Calculated properties

a V_O–2F complex near the a-SiO2/β-Ga2O3(-201) interface (at a depth of 1.0 Å inside the β-Ga2O3, measured from interface 1) was studied in HISS (remark: one site in one model; not checked against measurements), where its passivation reaction energy (negative if exothermic) exchanging atoms with F2 molecules (Fermi level at mid-gap of β-Ga2O3) equals -7.64 eV and its passivation reaction energy (negative if exothermic) from 2 HF, releasing H2 (Fermi level at mid-gap of β-Ga2O3) equals -1.56 eV.
a Si dangling bond (backed by two Si and one Ge) with added F near the interface of HfO2/SiO2 on Si0.5Ge0.5(001) strained to Si (Si0.5Ge0.5 side of interface 4, the lower (001) face of Si0.5Ge0.5 against SiO2, 0.6 Å in) was studied in HISS (remark: one site in one model; the site was built around H, so may be tight; a lower structure may be missing; not checked against measurements), where its passivation reaction energy (negative if exothermic) exchanging atoms with F2 molecules (Fermi level at mid-gap of Si0.5Ge0.5) equals -4.84 eV and its passivation reaction energy (negative if exothermic) from HF, releasing 1/2 H2 (Fermi level at mid-gap of Si0.5Ge0.5) equals -1.79 eV.